Calculated properties

Calculations on the reaction PH3(g) → PH2* + H* (dissociative adsorption; PH2 goes to the Ga atom and H to the N atom) at two bonded surface atoms (bare Ga and bare N) on clean GaAs(110) (1.35 nm² cell) with r2SCAN+rVV10 yield a TS distance between the P and Ga atoms that become bonded of 2.40 angstrom, a TS distance between the H and N atoms that become bonded of 1.54 angstrom, a TS bond length of the P–H bond that is cleaved of 1.59 angstrom and a lower bound on the magnitude of the imaginary frequency at the transition state of 1207 cm-1.